First-principles data

vdW-DF-cx gives Zn4SnSiO8 (F-43m, cubic) an electron effective mass m* of 0.23 m₀.